Computed values

## Ga$_{3}$Pt$_{2}$ (No. 164), r2SCAN structure
DFT-HSE06 results
mean Fermi velocity: 11.4 ×10⁵ m/s

## Si$_{3}$N$_{4}$/GaN stack with interfaces on the polar GaN faces, N atom (bonded to 1 H at 1.02 Å and 2 Si at 1.74 to 1.75 Å; 2.1 Å from the defect's centre; 2.0 Å into the amorphous Si3N4 from the interface at the Ga face (0001) of GaN) at an N vacancy (charge +1; 3.7 Å into the amorphous Si3N4 from the interface at the Ga face (0001) of GaN) in a stack
PBEsol ΔSCF on HSE06 geometries results
remark: atoms' shifts narrowly missed their lab check; one small model of the interface; includes a wider rearrangement of the stack; includes this model's interface dipole
core-level N 1s binding-energy shift (relative to the mean line inside the GaN without the defect): 0.71 eV
initial-state part of the N 1s shift (relative to the mean line inside the GaN without the defect): -0.16 eV
final-state (screening) part of the N 1s shift (relative to the mean line inside the GaN without the defect): 0.87 eV